{"compound": "Cs3ReO4 (cesium rhenium oxide)", "space_group": "I-42m", "method": "hybrid DFT (HSE06)", "heat of formation [eV/atom]": -1.60}
{"compound": "CrB-type YGe", "space_group": "Cmcm", "method": "DFT (PBEsol)", "heat of formation [eV/atom]": -0.98}
{"compound": "Cu3TaSe4", "space_group": "I-42m", "method": "PET-OMat-S (machine-learned potential)", "heat of formation [eV/atom]": -0.34}
{"compound": "tetradymite-type Sb2SeTe2", "space_group": "R-3m", "method": "rVV10", "remark": "doubtful: it includes the strain energy of another functional's geometry", "heat of formation [eV/atom]": -0.16}
{"compound": "Re4Fe2PtPd3 intermetallic", "space_group": "P4mm", "method": "r²SCAN-L", "remark": "doubtful: it includes the strain energy of another functional's geometry", "heat of formation [eV/atom]": 0.31}
{"compound": "Rb4PtAs2 (rubidium platinum arsenide)", "space_group": "R-3m", "method": "DFT (PBEsol)", "heat of formation [eV/atom]": -0.33}
{"compound": "Ba4P2S", "space_group": "Fd-3m", "method": "hybrid DFT (HSE06)", "heat of formation [eV/atom]": -1.42}
{"compound": "Rb3NbSe2Te2", "space_group": "Fmm2", "method": "PBEsol+D3(BJ)", "heat of formation [eV/atom]": -0.86}